First-principles data

Formula & Symmetry & Functional & Energy above the convex hull of competing phases [meV/atom] \\
\hline
manganese oxyhydroxide (MnO(OH)) & Pmn2$_1$, orthorhombic & r²SCAN+rVV10 & -24 \\
tin thiohypodiphosphate (Sn$_2$P$_2$S$_6$) & P1, triclinic & r²SCAN+rVV10 & 14 \\